DFT results

Within an optimally tuned hybrid with spin-orbit coupling, Ba$_4$SiP$_4$ (No. 218) is found to have a theoretical E$_{gap}$ of 1.9 eV.
a (211)-oriented SnMn$_4$NbTiSb surface (No. 123) was studied in DFT-r2SCAN, where its surface energy γ equals 1.4 J/m^2.
Within DFT-r2SCAN, GaNbO2 (P-1) is found to have a magnetic moment per atom of 0.0 μ_B/atom.
Nb$_5$Mg$_3$Ca (No. 107) was studied in DFT-r2SCAN, where its V/N equals 21 Å3/atom.
Sr4CoFeN4 (P21/m) was studied in DFT-r2SCAN, where its ΔE$_f$ equals -0.7 eV atom⁻¹.
Within DFT-HSE06, Cs2KEuF6 (Fm-3m) is found to have a theoretical minimum direct band gap of 5.35 eV.
MnNbSi (No. 189) was studied in DFT-r2SCAN, where its shear modulus μ equals 109 GPa and its tensile modulus equals 266 GPa.
Within DFT-r2SCAN, Sn$_2$Co$_3$Si$_6$ (No. 12) (NSP calculation) is found to have a ΔE$_f$ of -0.3 eV atom⁻¹.
Within DFT-r2SCAN, Ag$_2$Mo$_3$Si$_5$ (No. 129) is found to have a V/N of 14 Å3/atom.
The (102) surface of PtSnSe3 (Pnma) was studied in r²SCAN+rVV10, where its surface energy γ equals 0.4 J/m^2.
YNdCa$_2$Li$_2$F$_{12}$ (No. 143) was studied in an optimally tuned hybrid (remark: 4f levels left out), where its theoretical E$_{gap}$ equals 13.4 eV.
RhCoFeSbAs$_4$ (No. 14) was studied in r²SCAN+rVV10, where its ΔE$_f$ equals -0.2 eV atom⁻¹.